We ran HSE on Mg2Zn4SSe5 (space group P3m1) and found that its calculated largest energy gap near the Fermi level is 2.690 eV and its calculated E_gap (HOMO-LUMO) is 2.690 eV.
When a neutral Mg-on-Ge antisite defect in Ag2GeMgTe4 (space group I-42m) (32-atom simulation cell) is calculated with HSE (remark: doubtful), the calculated largest energy gap near the Fermi level is 0.465 eV.